Simulation summary

Task: estimate the RPBE//r²SCAN+rVV10 result for the reaction Zr* + F* + HCl(g) → ZrCl* + HF(g) at a top Zr atom (originally bonded to 6 F) on a-ZrF4 (1.39 nm² surface cell) (remark: not checked against measurements; one site of one small amorphous model).
Answer: reaction energy of ligand uptake 0.34 eV

Q: What does RPBE//r²SCAN+rVV10 give for the reaction CuI* + Cl* + HI(g) → CuI2* + HCl(g) at a top Cu atom (originally bonded to 4 Cl) on (001) facet of CuCl2 (1.67 nm² surface cell) (remark: not checked against measurements; a lower magnetic state may exist; its electronic state is in doubt)?
A: The reaction energy of ligand uptake is -1.04 eV.

Task: estimate the r²SCAN+rVV10 result for the reaction Al* + F* + Hacac(g) → Al(acac)* + HF(g) at a top Al atom (originally bonded to 5 F) on a-AlF3 (1.39 nm² surface cell) (remark: not checked against measurements; one site of one small amorphous model).
Answer: reaction energy of ligand uptake -0.47 eV

Task: estimate the rev-vdW-DF2//r²SCAN+rVV10 result for the reaction Hf* + PMe3(g) → Hf(PMe3)* at a top Hf atom (originally bonded to already come out onto the surface, 6.3 Å from its site, and has 6 F) on F-covered monoclinic HfO2(-111), 18.3 F atoms/nm² (rebuilt surface, 1.31 nm² simulation cell) (remark: not checked against measurements; a state may be metastable; the surface has many rebuilt forms, and lower ones may exist; the surface is metastable, as it has a lower form).
Answer: reaction energy of ligand uptake -1.47 eV

Task: estimate the HSE06-D3(BJ)//r²SCAN+rVV10 result for the reaction Al* + F* + Hhfac(g) → Al(hfac)* + HF(g) at a top Al atom (originally bonded to 3 F and 3 O) on fluorinated α-Al2O3(0001), with 10.2 F per nm² (in a rebuilt form of the surface, 1.37 nm² cell) (remark: not checked against measurements; the starting site has a lower form; the surface has many rebuilt forms, and lower ones may exist).
Answer: reaction energy of ligand uptake -1.07 eV

Task: estimate the r²SCAN+rVV10 result for the reaction Ga* + F* + Sn(acac)2(g) → Ga(acac)* + SnF(acac)(g) at a top Ga atom (originally bonded to 5 F) on GaF3(01-12) at its fivefold site (2.01 nm² surface cell) (remark: not checked against measurements).
Answer: reaction energy of ligand uptake -1.46 eV

Q: What does ωB97M-V//r²SCAN+rVV10 give for the reaction Co* + Cl* + H2(g) → CoH* + HCl(g) at a top Co atom (originally bonded to 5 Cl) on CoCl2(10-14) (1.49 nm² cell) (remark: not checked against measurements; another spin state is close in energy)?
A: The reaction energy of ligand uptake is 1.84 eV.

Q: What does HSE06-D3(BJ)//r²SCAN+rVV10 give for the reaction Zn* + PEt3(g) → Zn(PEt3)* at a top Zn atom (originally bonded to 4 F and 1 O) on fluorinated wurtzite ZnO(10-10), with 11.9 F per nm² (1.34 nm² cell) (remark: not checked against measurements; a state may be metastable; the surface is metastable, as it has a lower form)?
A: The reaction energy of ligand uptake is -1.64 eV.

Task: estimate the rev-vdW-DF2//r²SCAN+rVV10 result for the reaction Zr(acac)3* + F* + Sn(acac)2(g) → Zr(acac)4* + SnF(acac)(g) at a top Zr atom (originally bonded to already come out onto the surface, 6.4 Å from its site, and has 6 F) on fluorinated monoclinic ZrO2(-111), with 18.0 F per nm² (in a rebuilt form of the surface, 1.33 nm² cell) (remark: not checked against measurements; a state may be metastable; crowded by its periodic images; includes a rearrangement of the surface; the surface has many rebuilt forms, and lower ones may exist; the surface is metastable, as it has a lower form).
Answer: reaction energy of ligand uptake 0.46 eV

Task: estimate the r²SCAN+rVV10 result for the reaction HfBr* + F* + SiBr4(g) → HfBr2* + SiFBr3(g) at a top Hf atom (originally bonded to 6 F) on (100) facet of HfF4 (1.52 nm² surface cell) (remark: not checked against measurements; a state may be metastable).
Answer: reaction energy of ligand uptake -0.15 eV

Q: What does ωB97M-V//r²SCAN+rVV10 give for the reaction Al(Me2amd)2* + F* + H(Me2amd)(g) → Al(Me2amd)3* + HF(g) (Me2amd = N,N'-dimethylacetamidinate) at a top Al atom (originally bonded to 4 F and 2 O) on amorphous AlOF (in a rebuilt form of the surface, 1.39 nm² cell) (remark: not checked against measurements; a state may be metastable; one site of one small amorphous model)?
A: The reaction energy of ligand uptake is 1.54 eV.

Task: estimate the RPBE//r²SCAN+rVV10 result for the reaction Y(tfac)* + Htfac(g) → Y(tfac)2* + H* (on O) (tfac = trifluoroacetylacetonate) at a top Y atom (originally bonded to 5 O) on pristine bixbyite Y2O3(111) surface (1.94 nm² surface cell) (remark: not checked against measurements; a state may be metastable).
Answer: reaction energy of ligand uptake -0.54 eV